Computed values

compound	case	theory	largest N–Sn–N bond angle [degrees]
gaseous Sn(tBu)(NMe2)3⁻	doublet, anion of: (tert-butyl)tris(dimethylamido)tin	ωB97X-D3(BJ)	156